Calculated properties

Task: estimate the PBEsol result for tetragonal CoCdOS (P4/nmm, #129).
Answer: electronic density of states near the Fermi level (within about 0.2 eV) 0.626 states/eV per atom, electron spin polarization in an energy window around E<sub>F</sub> -24.88 %, shear modulus (VRH average) 17.04 GPa, modulus of elasticity (Hill average) 48.18 GPa, C<sub>11</sub> 242.3 GPa and C<sub>12</sub> 121.2 GPa

Q: What does TPSS give for orthorhombic Ta-Au compound TaAu (Pmmn, #59)?
A: The electronic density of states near the Fermi level (within about 0.2 eV) is 0.479 states/eV per atom and the average Fermi velocity is 4.342 10⁵ m/s.